DFT results

| formula | space group | theory | result | observed |
|---|---|---|---|---|
| CuPt-type In<sub>0.5</sub>Ga<sub>0.5</sub>P | - | HSE06+D3 | calculated minimum direct band gap 1.68 eV; calculated E<sub>g</sub>^SOC 1.64 eV; mass density 4.61 g/cc; energy above the lowest-energy combination of other phases 40 meV atom⁻¹ | band gap 1.85 eV (CuPt-ordered, 298 K, ordered alloy, smallest gap observed), band gap 1.8 eV (spontaneously ordered sample, approximate value) |
| LiAsO<sub>3</sub> | C2/c | HSE06 | calculated minimum direct band gap 5.50 eV; mass density 3.44 g/cc; energy above the lowest-energy combination of other phases 16 meV atom⁻¹ | density 3.66 g/cm³ (single crystal, pycnometry) |